Calculated properties

When RhSn2 in I4/mcm (+1% biaxial strain in the (001) plane) is calculated with HISS, the calculated E_gap is 0.00 eV. In the lab, unstrained RhSn2 (C16, I4/mcm) shows a band gap of 0 eV (a metal, no gap). When orthorhombic Sc2NiAs in Amm2, No. 38 is calculated with WC, the calculated E_gap is 0.00 eV.